crystal; space group; functional; onset of direct absorption at 1 per μm [eV]; computed onset above band gap [eV]; onset of direct absorption at 10 per μm [eV]; direct absorption at 589 nm [per μm]; efficiency of an ideal solar cell 0.5 μm thick by direct absorption [%]
lithium actinium rhenium nitride Li2AcReN4; Pmn21, no. 31; r2SCAN shifted to the HSE06 gap; 3.61; 0.10; 3.77; 0.00; 0.8